First-principles data

## low quartz (SiO2), nearest-neighbor C_O–B_Si pair, charge state +1
r²SCAN results
remark: such values missed their lab check
initial-state O 1s binding-energy shift from the perfect crystal (one atom 3.9 Å from the defect's centre): 1.36 eV
initial-state Si 2p binding-energy shift from the perfect crystal (one atom 4.1 Å from the defect's centre): 0.78 eV
initial-state O 1s binding-energy shift from the perfect crystal (one atom 4.1 Å from the defect's centre): 1.15 eV
initial-state O 1s binding-energy shift from the perfect crystal (one atom 4.3 Å from the defect's centre): 0.68 eV
initial-state O 1s binding-energy shift from the perfect crystal (one atom 4.4 Å from the defect's centre): 1.15 eV

## polar orthorhombic (Pca21) Hf0.5Zr0.5O2 with Ce on 6.25% of the cation sites, clamped to the polar phase's (001) plane at +2% biaxial strain, in its own lowest orientation, one quasi-random Hf15Zr15Ce2O64 cell
GGA-PBEsol results
remark: not checked against measurements
shortest edge of the pseudocubic cell: 4.997 Å
middle edge of the pseudocubic cell: 5.162 Å
longest edge of the pseudocubic cell: 5.366 Å

## ScGe [No. 63]
r²SCAN results
remark: not checked against measurements
ballistic conductance per area (across the (111) plane): 0.562 ×10¹⁵ S/m²
ballistic conductance per area (mean over all planes): 0.472 ×10¹⁵ S/m²

## gaseous ReCl, name: rhenium monochloride
binary-encounter-Bethe (BEB) theory on Hartree-Fock orbitals with an ωB97M-V threshold results
remark: not checked against measurements; its ionization threshold is unsure; Hartree-Fock's electronic state may differ from DFT's; a ground state's spin is unsure
total electron-impact ionization cross section at 10 eV: 0.366 Å²
total electron-impact ionization cross section at 12 eV: 0.859 Å²
total electron-impact ionization cross section at 15 eV: 2.04 Å²
total electron-impact ionization cross section at 20 eV: 4.17 Å²
total electron-impact ionization cross section at 30 eV: 6.61 Å²
total electron-impact ionization cross section at 50 eV: 8.24 Å²

## a-Si3N4 with 4.3 NH2/nm² and 4.3 NH/nm², reaction [C6H5S]* + HfCl4 → Cl* + [C6H5S]HfCl3 at a full inhibitor layer of benzenethiol (bound by PhSH + NH2* → C6H5S* + NH3; 3.4 per nm²), less one molecule per cell,, 1.16 nm² supercell, gas pressure 10 Pa
transition-state theory on rev-vdW-DF2//r²SCAN+rVV10 results
remark: not checked against measurements; an unconfirmed saddle; its edge-sharing tetrahedra may be unusually reactive; one patch of a glass that a learned potential made; the slab has a lower form; with estimated vibrations
log10 of the rate constant of the reaction from the adsorbed state in s⁻¹ (250 °C): -4.4

## tetragonal (P42/nmc) ZrO2 with Gd on 12.5% of the cation sites and compensating vacancies on 3.12% of the O sites, clamped to the polar phase's (111) plane at 0% biaxial strain, in its own lowest orientation, one quasi-random Zr28Gd4O62 cell
DFT-LDA results
remark: not checked against measurements; the tetragonal cell is distorted, and is tetragonal only on average
shortest edge of the pseudocubic cell: 5.100 Å
middle edge of the pseudocubic cell: 5.105 Å
longest edge of the pseudocubic cell: 5.109 Å

## gas-phase dissociative electron attachment e⁻ + Si(OMe)3(OPh) → Si(OMe)3⁻ + OPh
PBE0-D3(BJ)//ωB97X-D3(BJ) results
remark: not checked against measurements
thermochemical threshold energy at 0 K: 3.04 eV

## the reaction BOC(CF3)(CHC(CF3)(O))* → hfac* + B* on Rh(111), hfac: hexafluoroacetylacetonate
rev-vdW-DF2 results
B-O distance in the transition state (breaking bond): 1.99 Å
magnitude of the transition state's imaginary frequency (rigid slab): 112 cm-1
net Bader charge on the adsorbate in the transition state: -0.66 e
zero-point correction to the forward barrier: -0.06 eV